compound, symmetry, case, theory, bulk elastic modulus [GPa]
Mg5RhZn, No. 123, -, HSE06, 53
InB2Sb3, Imm2, -, PET-OMat-S (machine-learned potential), 66
CuMg4PdPt2, No. 166, -, r2SCAN, 111
CrSbZr, No. 62, -, r2SCAN, 107
GaIn3P2Sb2, No. 6, -, MACE-MPA-0 (machine-learned potential), 47
RbHgCO3F, P-6m2, -, SevenNet-0 (machine-learned potential), 49
S6Sn2Ti, No. 148, -, rVV10, 37
BiCaPSr2, No. 123, -, SOGGA, 36
Mg2PtSr, No. 63, -, PBEsol, 45
LaCoSiP, P4/nmm, on the lattice of LaIrSiP, PBEsol, 69
Ag2Nb, No. 71, keeping the NbPt2 lattice, MACE-MPA-0 (machine-learned potential), 201
As2GaIn3Sb2, No. 25, -, PET-MAD-S 1.6 (machine-learned potential), 50
AlNiPt, No. 156, -, SevenNet-0 (machine-learned potential), 181
CrGaMn2O6, No. 146, -, PET-OMat-S (machine-learned potential), 169
Ag5AsSc, No. 123, -, r2SCAN, 87
PbIr2S6, P-31m, -, PBEsol, 78